{"compound": "4H-SiC", "system": "P substituting for Si complexed with O substituting for C, 4H polytype, charge +2, spin 1/2, on the hexagonal site of C and the quasi-cubic site of Si, about Cs symmetry, nucleus: O with 3 Si at 1.84 Å, part of the defect, 2.62 Å from the atom with the most spin", "method": "HSE06", "site-projected net spin of p character (PAW sphere) [electrons]": 0.046}
{"compound": "low-density a-InGaZnO4 (ρ = 5.53 g/cm³)", "system": "Zn atom (bonded to 4 O; 2.50 Å from the defect) at interstitial H (charge -1; as a hydroxyl; nearest metals Zn at 2.4 Å, Zn at 2.5 Å, Zn at 2.6 Å, In at 3.3 Å and Ga at 3.4 Å)", "method": "r2SCAN", "remark": "not checked against measurements; a learned potential made the glass; it may ionize in a larger cell; metals trap two of the electrons, and in HSE06 such forms are almost never as stable as charge +1; includes a lasting rearrangement of the glass; without the cell's charged background, about 0.2 eV higher per unit of positive charge; with the core hole its sign may differ", "initial-state Zn 1s core-level shift (CLS) from the mean Zn binding energy in the defect-free film [eV]": -0.23, "initial-state Zn 1s core-level shift (CLS) from the same atom's binding energy in the pristine structure [eV]": -0.30}
{"compound": "Ru", "space_group": "P6_3/mmc", "system": "diffusion of interstitial P, at the highest-energy saddle point for 3D diffusion, P coordinated by 4 Ru", "method": "r2SCAN", "lower local-mode energy ħω_⊥ of phosphorus transverse to the path (frozen host) [meV]": 65, "higher P vibrational frequency ħω normal to the jump path in a rigid host lattice [meV]": 75}
{"compound": "process CHCl3(g) + e⁻ → CCl3(g) + H⁺(g) + 2e⁻", "method": "ωB97M-V//ωB97X-D3(BJ)", "thermochemical onset at 0 K [eV]": 17.40}
{"compound": "near-interface V_O, monoclinic HfO2(001) on amorphous SiO2", "system": "0.5 Å into the monoclinic HfO2 from interface 2, at a site bonded to 2 Hf + 1 Si", "method": "HSE06", "remark": "one site in one model; this method missed its lab check", "isotropic hyperfine coupling constant A_iso of the 29Si nucleus with the most spin density, charge state +1 [MHz]": -1385.0}
{"compound": "Si-doped tetragonal Hf0.5Zr0.5O2 (P42/nmc) with 6.25% of the cation sites substituted", "system": "film constrained in plane to the (111) net of the polar phase, biaxially strained by +2%, own lowest-energy orientation, alloy modeled by one Hf15Zr15Si2O64 SQS", "method": "LDA", "remark": "not checked against measurements; the tetragonal cell is distorted, and is tetragonal only on average", "calculated bandgap (counting any defect levels) [eV]": 4.11}
{"compound": "amorphous SiO2 of ordinary density, built by bond switching", "system": "one Kr atom, at one cell's bottleneck, in a ring of 8 Si and 8 O atoms, centred 2.04 Å from the nearest atom of the undisturbed glass, closest contact Kr to O 2.70 Å", "method": "r2SCAN on r2SCAN+rVV10 geometries", "remark": "the same calculation in r2SCAN+rVV10 missed its lab check on average over such films; the glass is a bond-switching model", "permeation energy barrier ΔE_perm (top of the easiest pathway through the glass, with the free gas as zero) [eV]": 1.97, "diffusion barrier (highest point on the lowest-barrier path through the glass, relative to the lowest-energy site) [eV]": 2.00}
{"compound": "gas-phase fragmentation of SnH2(NH3)⁺ to H⁺ and neutral SnH(NH3)", "method": "ωB97M-V//ωB97X-D3(BJ)", "remark": "not checked against measurements", "ΔE of dissociation at 0 K [eV]": 8.94}
{"compound": "unsupported (011) nanosheet comprising 8 cationic layers of m-HfO2 (P21/c)", "system": "each surface carrying 4 added H2O per 37 Å²", "method": "one-shot HSE06 on r2SCAN+rVV10 orbitals and geometries", "remark": "not checked against measurements; some molecules are loosely bound and turn easily; sensitive to the arrangement of H; the k-mesh can miss a band edge", "electron affinity from the bulk CBM, averaged over both surfaces [eV]": 0.21}
{"compound": "atomic Cl on the Si-terminated tetragonal MoSi2(112) surface", "system": "1.2 Cl atoms/nm², most stable site", "method": "RPBE on rescaled rev-vdW-DF2 geometries", "remark": "the same calculation in rev-vdW-DF2 missed its lab check on pure metals", "adsorption energy (Cl taken from gaseous HCl minus ½ H2, negative if exothermic) [eV]": -1.24}
{"compound": "ReSi", "space_group": "P2_13", "system": "r2SCAN-optimized geometry", "method": "r2SCAN + spin-orbit coupling + Boltzmann transport with a constant relaxation time", "remark": "the same calculation in r2SCAN missed its lab check on Hall coefficients for a constant mean free path; the mean Hall coefficient's sign depends on the scattering that is assumed", "normal Hall coefficient at 295 K (low field, negative for n-type conduction) [×10⁻¹⁰ m³/C]": 0.169}
{"compound": "bare Co(0001)", "system": "reaction MoCl5 → MoCl4* + Cl* at a full inhibitor layer of aniline (bound by aniline → C6H6N* + ½ H2; 2.0 per nm²), less one molecule per cell,, 1.47 nm² cell", "method": "optB88-vdW//r2SCAN+rVV10", "remark": "not checked against measurements; an unconfirmed saddle; its electronic state is in doubt", "activation barrier relative to the adsorbed state [eV]": -0.11}
{"compound": "interstitially dissolved C at the [001] symmetric tilt Σ5 (310) boundary in CsCl-type NiAl", "system": "one segregated atom for every 0.78 nm² of boundary", "method": "PBEsol", "remark": "not checked against measurements", "solute-induced change in the work of separation per solute atom in the Rice-Wang model, solute staying where cleavage leaves it (negative = embrittling) [eV]": 0.11}
{"compound": "gaseous Ge(OH)(acac)", "system": "name: (acetylacetonato)(hydroxo)germanium", "method": "ωB97X-D3(BJ)", "Hirshfeld partial charge on germanium [e]": 0.29, "sum of Hirshfeld atomic charges over the OH ligand [e]": -0.24, "q_Hirshfeld(acac) [e]": -0.05}
{"compound": "AlN", "space_group": "P6_3mc", "system": "ordered alloy with P on 1 of 8 N sites, wurtzite, charge-neutral Al8N7P supercell, space group P3m1, uniaxial tension along [0001], other stress components relaxed", "method": "r2SCAN", "stored elastic energy at 1% elongation [meV per atom]": 1.1, "stored elastic energy at 2.5% elongation [meV per atom]": 6.7, "stored elastic energy at 5% elongation [meV per atom]": 26.8, "stored elastic energy at 7.5% elongation [meV per atom]": 59.5, "stored elastic energy at 10% elongation [meV per atom]": 103.0, "stored elastic energy at 11.2% elongation [meV per atom]": 127.8}
{"compound": "gas-phase dissociation TaF4(SMe)⁺ → TaF3(SMe) + F⁺", "method": "ωB97M-V//ωB97X-D3(BJ)", "remark": "not checked against measurements", "ΔE of dissociation at 0 K [eV]": 14.06}
{"compound": "tungstenite (WS2)", "space_group": "P6_3/mmc", "system": "Mn substituting for W", "method": "HSE06", "remark": "this charge state isn't settled", "shortest Mn–S bond length, q = +1 [Å]": 2.32, "displacement of Mn from the lattice site in charge state +1 [Å]": 0.01, "shortest Mn–S bond length, q = 0 [Å]": 2.28, "displacement of Mn from the lattice site in charge state 0 [Å]": 0.10, "shortest Mn–S bond length, q = -1 [Å]": 2.46, "displacement of Mn from the lattice site in charge state -1 [Å]": 0.01}
{"compound": "NH3(ad) → NH2(ad) + H(ad) on β-Mo2N(001) (Mo/N-terminated)", "method": "rev-vdW-DF2", "N-H separation at the saddle point for the dissociating bond [Å]": 1.48, "modulus of the imaginary harmonic frequency of the transition structure on a rigid slab [cm^-1]": 1375, "net adsorbate charge at the transition state from Bader analysis [e]": -0.42, "zero-point vibrational energy correction to the forward reaction barrier [eV]": -0.25}
{"compound": "NO adsorbed on the Al/Ir-terminated IrAl(110) surface", "method": "RPBE//rev-vdW-DF2", "remark": "the same calculation in rev-vdW-DF2 missed its lab check on binding energies", "Gibbs adsorption energy within the harmonic approximation at 200 °C and 10 Pa [eV]": -0.38, "Gibbs adsorption energy within the harmonic approximation at 300 °C and 10 Pa [eV]": -0.14, "Gibbs adsorption energy within the harmonic approximation at 400 °C and 10 Pa [eV]": 0.09}
{"compound": "adsorbed F atom on CO-precovered Ir(211), CO precoverage 7.3 × 10¹⁴ cm⁻²", "system": "simulation cell of 1.09 nm² in the surface plane", "method": "RPBE//rev-vdW-DF2", "remark": "the same calculation in rev-vdW-DF2 missed its lab check on clean surfaces; the layer rearranges into a lower form than its reference", "ΔE_ads (negative for stable adsorption) [eV]": -3.25, "change in adsorbate binding energy from the clean surface (positive = weakened, negative = strengthened) [eV]": 0.54}
{"compound": "isolated neutral Cs–Hg atom pair", "system": "lowest of the calculated electronic states", "method": "scalar-relativistic r2SCAN", "HOMO energy at 0.4 Å [eV]": -3.84, "HOMO energy at 0.45 Å [eV]": -4.21, "HOMO energy at 0.5 Å [eV]": -4.11, "HOMO energy at 0.6 Å [eV]": -4.03, "HOMO energy at 0.7 Å [eV]": -2.02, "HOMO energy at 0.8 Å [eV]": -3.28}
{"compound": "amorphous Si3N4 with 4.3 NH2 and 4.3 NH per nm²", "system": "reaction N-H* + Mo(NtBu)2(NMe2)2 → N-Mo(NtBu)2(NMe2)* + HNMe2 (Mo(NtBu)2(NMe2)2 = bis(tert-butylimido)bis(dimethylamido)molybdenum), 2.33 nm² cell", "method": "optB88-vdW//r2SCAN+rVV10", "remark": "not checked against measurements; its edge-sharing tetrahedra may be unusually reactive; one patch of a glass that a learned potential made; the slab has a lower form", "ΔE, separated reactants → separated products [eV]": -0.90}
{"compound": "TS3 for Ge–Sn bond cleavage in GeH2(OH)-SnH3 (GeSn cluster model) by aqueous HF2⁻", "system": "3 further explicit waters, etchant at 1 mol/L, direct path with no adduct; at this point: H transfer", "method": "ωB97M-V/SMD//B3LYP-D4", "IAO net charge q(Ge) of the central atom [e]": 1.23, "IAO charge on the leaving Sn [e]": 0.14}
{"compound": "non-crystalline TiSi2O6", "system": "reaction Ti-O + H2O → Ti-OH + H-O of one molecule with one Ti-O bond, lowest located in a site search for this bond type", "method": "rev-vdW-DF2 on r2SCAN+rVV10 geometries", "remark": "the same calculation in r2SCAN+rVV10 missed its lab check on reaction energies; a learned potential made the glass; the search is unsure in glasses with a metal", "overall reaction energy from the free gas molecule and guest-free glass to the product (negative if downhill) [eV]": -1.34}
{"compound": "electron-impact fragmentation of PFBr2 gas into the cation PFBr⁺ and the atomic anion Br⁻", "method": "CCSD(T)//ωB97X-D3(BJ)", "remark": "not checked against measurements", "thermochemical onset at 0 K [eV]": 8.03}
{"compound": "zinc-blende AlAs", "space_group": "F-43m", "system": "interstitial Mg", "method": "r2SCAN with HSE06 band edges", "remark": "a lower state may be missing; the guest may have taken a host atom's site; such peaks were too low in GaN", "peak emission energy Eem for hole capture at charge 0 (if radiative) [eV]": 1.03}
{"compound": "aqueous-phase [Ag(C2H2N3)(H2O)]", "system": "linear, singlet, ligand bound by 1 ring N; ligand, in any protonation state: 1,2,4-triazole", "method": "ωB97M-V/SMD//B3LYP-D4 with no outer waters", "IAO charge on Ag [e]": 0.69, "intrinsic atomic orbital charge on the 1,2,4-triazole ligand [e]": -0.80, "net charge on the water ligand from IAO population analysis [e]": 0.10, "max q_IAO(H) [e]": 0.440}
{"compound": "diamond cubic Si", "space_group": "Fd-3m", "system": "Bi on Si's site next to interstitial C, charge +1, atom: C with 3 Si at 1.74 to 1.81 Å, part of the defect", "method": "r2SCAN ΔSCF", "remark": "such values missed their lab check; one k-point can split like atoms by about 0.3 eV", "C 1s core-level binding energy shift relative to substitutional C on the Si site in charge state 0 [eV]": -2.17, "C 1s initial-state CLS vs. C_Si (q = 0) [eV]": -2.23, "final-state relaxation contribution to the C 1s BE shift (reference: C on the Si sublattice at charge 0) [eV]": 0.06}
{"compound": "gas-phase dissociative ionization e⁻ + MoOCl(OiPr) → MoO(OiPr) + Cl⁺ + 2 e⁻", "method": "r2SCAN-D4//ωB97X-D3(BJ)", "remark": "not checked against measurements", "thermochemical onset at 0 K [eV]": 17.42}
{"compound": "indium gallium oxide (amorphous, 3 In per 1 Ga)", "system": "hydroxyl's O at interstitial H (charge +1)", "method": "r2SCAN with half a core hole", "remark": "such values missed their lab check; a learned potential made the glass; some sites aren't minima in HSE06; some sites include a lasting rearrangement of the glass", "first-moment (centroid) shift ΔE of the O K-edge absorption versus the same atom in the defect-free host, mean for 16 sites [eV]": 1.46, "minimum signed shift among 16 sites of the O K-edge NEXAFS centroid from that of the same atom in the defect-free cell [eV]": 1.17, "defect-induced shift of the O K-edge XAS centroid for the same atom (highest of 16 sites) [eV]": 2.02, "1σ spread in the O K-edge centroid shift across 16 sites [eV]": 0.23, "shift of the intensity-weighted mean energy of the oxygen K-edge absorption from the same atom's defect-free value, averaged across the 4 sites where the absorber is bound to 2 In and 1 Ga [eV]": 1.36, "shift of the centroid of the O K-edge absorption (relative to the same atom without the defect, mean over the 9 sites where it's bonded to 3 In) [eV]": 1.52}
{"compound": "isolated neutral Be–Xe atom pair", "system": "most stable electronic state found within the spin-unrestricted approach", "method": "scalar-relativistic MP2", "remark": "unlike r2SCAN's", "number of spin-up minus spin-down electrons with the atoms 0.45 Å apart": 0.00, "number of spin-up minus spin-down electrons with the atoms 0.9 Å apart": 0.00, "number of spin-up minus spin-down electrons with the atoms 1 Å apart": 0.00, "number of spin-up minus spin-down electrons with the atoms 1.1 Å apart": 0.00, "number of spin-up minus spin-down electrons with the atoms 1.6 Å apart": 0.00}
{"compound": "gas-phase dissociation HfCl3(SMe)⁺ → HfCl3 + SMe⁺", "method": "ωB97M-V//ωB97X-D3(BJ)", "remark": "not checked against measurements", "ΔE of dissociation at 0 K [eV]": 3.82}